| Compound | System | Theory | Remark | log10 k_des (k_des in s⁻¹) for desorption of the intact molecule at 150 °C |
|---|---|---|---|---|
| methylated a-SiO2 (SiOCH model) with 2.8 Si-CH3 and 1.4 OH per nm² | dicobalt hexacarbonyl tert-butylacetylene adsorbed on a full inhibitor layer of (dimethylamino)trimethylsilane (bound by SiMe3(NMe2) + H* → SiC3H9* + C2H7N; 0.7 per nm²), slab cell with a surface area of 1.45 nm² | transition-state theory on rev-vdW-DF2//r2SCAN+rVV10 | not checked against measurements; one patch of a glass that a learned potential made; the slab may have a lower form; with estimated vibrations | 12.6 |